Simulation summary

r²SCAN run on Au [Fm-3m], N trapped at a vacancy, vacancies in equilibrium, under 1 bar each of NH3 and H2, if no compound forms (remark: not checked against measurements) finished: log10 of the nitrogen solubility (atoms per host atom) at 100 °C = -62.8, log10 of the nitrogen solubility (atoms per host atom) at 400 °C = -33.7, log10 of the nitrogen solubility (atoms per host atom) at 800 °C = -20.0